Crystal, Symmetry, Theory, Enthalpy of formation [eV/atom]
AlVMoO6, P42nm, r²SCAN+U, -2.52
BaSrPtSi, R3m, r²SCAN+rVV10, -0.74
Ca2EuRuO6, Pc, r2SCAN, -2.55
ordered Mg0.5Zn0.5O, "R-3m, no. 166", r2SCAN, -2.04
tantalum nickel phosphide (TaNi2P), "Pnma, no. 62", r2SCAN, -0.64
cobalt indium tin oxide (Co2InSnO6), "R3, no. 146", r²SCAN+U, -1.59
C10H6N4O5Zn, "P-1, no. 2", r²SCAN+rVV10, -0.42
intermetallic Ti3Pt4Al, "Pmma, no. 51", r2SCAN, -0.99
Cs2Cu3CoF10, P-1, r²SCAN+U, -2.29
Ba2Pd3Ge5, Ibam, r2SCAN, -0.62
C26H26Br2N4O2, "P-1, no. 2", r²SCAN+rVV10, -0.08
yttrium monosilicide (YSi), "Cmcm, no. 63", r2SCAN, -0.87